Computed values

m-Hf0.5Zr0.5O2 (P21/c), coherent with the (101) plane of the polar phase at -3% biaxial strain, in its own most stable orientation, one SQS supercell (Hf16Zr16O64) | LDA (remark: not checked against measurements; the monoclinic phase is strongly distorted) | total energy difference with respect to the Pca2_1 ferroelectric film: 2.9 meV per formula unit
interstitial H near the interface of amorphous SiO2 on monolayer MoS2, 0.4 Å into the monolayer MoS2 from interface 1, bonded to 1 O at charge +1, bonded to 1 S at charge -1 | r2SCAN+rVV10 (remark: one site in one model; includes a wider rearrangement of the stack; its depth differs with its charge; the same calculation in HSE06 missed its lab check) | ε(+1/-1) − E_VBM (monolayer MoS2): 1.57 eV
SiF4 adsorbed on the Ru/Si-terminated (110) facet of RuSi with CsCl-type structure at an Si precoverage of 14.4 per nm², cell cross-section 0.97 nm^2 | optB88-vdW//rev-vdW-DF2 (remark: the same calculation in rev-vdW-DF2 missed its lab check on clean surfaces) | adsorbate binding energy (negative = attractive): -0.30 eV | adsorption energy relative to that on the clean surface (positive = destabilized): -0.02 eV
amorphous SiO2 with a surface OH density of 4.1 nm⁻², band of the symmetric Si-C stretch of CH3 bonded to Si (mixed with the motion of the slab's own bonds; symmetric Si-O stretch of O bonded to two Si; one mode per cell) at the reacting site after the step O-H* + SiMe3(NMe2) → O-SiMe2(NMe2)* + CH4, supercell cross-section 1.5 nm² | PBEsol (remark: not checked against measurements; one small patch, and a learned potential made the glass; the product may have lower forms; less sure, as it couples to atoms that were held; rough, from few k-points) | IR intensity per cell summed over both in-plane directions: 22 km/mol